DFT results

transition-state theory on rev-vdW-DF2//r2SCAN+rVV10 gives the etch step (*Si)SiF3 + HF(g) → *SiH + SiF4(g) (HF breaking the last Si-Si back bond; once the site has reacted with 2 F2) on Si(111) with one F bonded to every outermost Si atom (1.15 nm² cell) (remark: r2SCAN+rVV10 missed its lab check on barriers; a lower path may exist; an adsorbed atom starts beneath the surface) a log10 of the rate of crossing the barrier in s⁻¹ (from the gas at 1 Torr, per free site, 25 °C) of -19.0, a log10 of the rate of crossing the barrier in s⁻¹ (from the gas at 1 Torr, per free site, 250 °C) of -9.7, a log10 of the rate of crossing the barrier in s⁻¹ (from the gas at 1 Torr, per free site, 600 °C) of -4.7 and a log10 of the rate constant of crossing the barrier in s⁻¹ (from the adsorbed state, 25 °C) of -11.2.

transition-state theory on rev-vdW-DF2//r2SCAN+rVV10 gives the etch step (*O)4Si + HF(g) → (*O)3SiF + *OH (HF breaking the Si-O back bond) on bare α-quartz SiO2(0001), closed by siloxane bridges (1.44 nm² cell) (remark: r2SCAN+rVV10 missed its lab check on barriers; a higher saddle may lie on the way) a log10 of the rate of crossing the barrier in s⁻¹ (from the gas at 1 Torr, per free site, 25 °C) of -25.2, a log10 of the rate of crossing the barrier in s⁻¹ (from the gas at 1 Torr, per free site, 250 °C) of -13.5, a log10 of the rate of crossing the barrier in s⁻¹ (from the gas at 1 Torr, per free site, 600 °C) of -7.2, a log10 of the rate constant of crossing the barrier in s⁻¹ (from the adsorbed state, 25 °C) of -19.2 and a log10 of the rate constant of crossing the barrier in s⁻¹ (from the adsorbed state, 250 °C) of -6.3.

transition-state theory on HSE06-D3(BJ)//r2SCAN+rVV10 gives the reaction N-H* + GaMe3 → N-GaMe2* + CH4 (first ligand exchange) on β-Si3N4(0001) with 6.0 surface NH2 and 6.0 surface NH species per square nanometre (1.50 nm² cell) (remark: r2SCAN+rVV10 missed its lab check on barriers) a log10 of the rate of crossing the barrier in s⁻¹ (from the gas at 1 Torr, per free site, 200 °C) of -3.6, a log10 of the rate of crossing the barrier in s⁻¹ (from the gas at 1 Torr, per free site, 300 °C) of -3.1, a log10 of the rate of crossing the barrier in s⁻¹ (from the gas at 1 Torr, per free site, 400 °C) of -2.7, a log10 of the rate constant of crossing the barrier in s⁻¹ (from the adsorbed state, 100 °C) of -5.0, a log10 of the rate constant of crossing the barrier in s⁻¹ (from the adsorbed state, 200 °C) of -1.2 and a log10 of the rate constant of crossing the barrier in s⁻¹ (from the adsorbed state, 300 °C) of 1.2.

transition-state theory on HSE06-D3(BJ)//r2SCAN+rVV10 gives the etch step (*Ge)(*GeH)(*Si)Si(OH) + H2O(g) → (*GeH)(*Si)Si(OH)2 + *GeH (H2O breaking the Si-Ge back bond) on Si0.5Ge0.5(100) with Si–OH and Ge–H on every dimer, alternating between the two sides of the row (at the Si that starts bonded to O at 1.66, Si at 2.36, Ge at 2.39 and Ge at 2.47 Å, whose 2.39 Å bond breaks, 1.22 nm² cell) (remark: r2SCAN+rVV10 missed its lab check on barriers; one random arrangement of the alloy) a log10 of the rate of crossing the barrier in s⁻¹ (from the gas at 1 Torr, per free site, 25 °C) of -15.4, a log10 of the rate of crossing the barrier in s⁻¹ (from the gas at 1 Torr, per free site, 250 °C) of -8.3, a log10 of the rate of crossing the barrier in s⁻¹ (from the gas at 1 Torr, per free site, 600 °C) of -4.4, a log10 of the rate constant of crossing the barrier in s⁻¹ (from the adsorbed state, 25 °C) of -14.5, a log10 of the rate constant of crossing the barrier in s⁻¹ (from the adsorbed state, 250 °C) of -3.2 and a log10 of the rate constant of crossing the barrier in s⁻¹ (from the adsorbed state, 600 °C) of 2.8.

transition-state theory on rev-vdW-DF2//r2SCAN+rVV10 predicts that the etch step (*C)3SiF + HF(g) → (*C)2SiF2 + *CH (HF breaking the Si-C back bond) on 4H-SiC(0001) surface with each topmost Si atom terminated by one F atom (0.98 nm² cell) (remark: r2SCAN+rVV10 missed its lab check on barriers; on the hexagonally stacked one of this polytype's two terraces) has a log10 of the rate of crossing the barrier in s⁻¹ (from the gas at 1 Torr, per free site, 25 °C) of -39.8, a log10 of the rate of crossing the barrier in s⁻¹ (from the gas at 1 Torr, per free site, 250 °C) of -21.8 and a log10 of the rate of crossing the barrier in s⁻¹ (from the gas at 1 Torr, per free site, 600 °C) of -12.1.

transition-state theory on HSE06-D3(BJ)//r2SCAN+rVV10 predicts that the reaction SiHCl3(g) → SiHCl2* + Cl* (dissociative adsorption) at two bonded surface atoms (bare Ge and bare Ge) on otherwise H-covered Ge(110) (1.36 nm² cell) (remark: r2SCAN+rVV10 missed its lab check on barriers) has a log10 of the rate of crossing the barrier in s⁻¹ (from the gas at 1 Torr, per free site, 300 °C) of 0.5, a log10 of the rate of crossing the barrier in s⁻¹ (from the gas at 1 Torr, per free site, 400 °C) of 0.6, a log10 of the rate of crossing the barrier in s⁻¹ (from the gas at 1 Torr, per free site, 500 °C) of 0.7, a log10 of the rate constant of crossing the barrier in s⁻¹ (from the adsorbed state, 300 °C) of 7.5, a log10 of the rate constant of crossing the barrier in s⁻¹ (from the adsorbed state, 400 °C) of 8.1 and a log10 of the rate constant of crossing the barrier in s⁻¹ (from the adsorbed state, 500 °C) of 8.6.